- Sr6Bi3IBr2 [C2/m], +3% (001) biaxial strain: DFT (PBEsol) (remark: without LO-TO splitting) highest Γ-point phonon frequency 127 cm^-1
- ZrPtSn [P-62m]: hybrid DFT (HSE06) (remark: without LO-TO splitting) highest Γ-point phonon frequency 208 cm^-1
- ScHfCu2 [I4/mmm]: HISS+SOC electronic density of states near the Fermi level (within about 0.2 eV) 0.551 states/eV per atom, average Fermi velocity 5.129 10⁵ m/s
- LaRuIrB2 [I-4m2]: HSE12s elastic modulus C33 194.3 GPa, elastic modulus C44 39.04 GPa, Poisson's ratio (Voigt–Reuss–Hill average) 0.247, speed of sound (longitudinal, polycrystalline) 5.053 km s⁻¹, transverse wave speed cT in a polycrystalline solid 2.928 km s⁻¹, Debye temperature derived from elastic moduli 386.6 K
- LaW2Ge2C [P4/mmm]: HISS+SOC calculated electronic band gap 0.00 eV
- V5Al [Cmmm]: PET-MAD-S 1.6 (machine-learned potential) (remark: without LO-TO splitting) highest Γ-point phonon frequency 392 cm^-1
- Ti7Ge [Pm-3]: DFT (r2SCAN) volumetric mass density 5.071 g cm⁻³, mean nearest-neighbour distance 2.615 Å, lattice constant a 5.111 Å, average distance from the Ti site to its first coordination shell 2.955 Å
- NiTe [R-3m], -1% strain applied along the [1-100] axis: r²SCAN+D3(BJ) (remark: without LO-TO splitting) highest Γ-point phonon frequency 248 cm^-1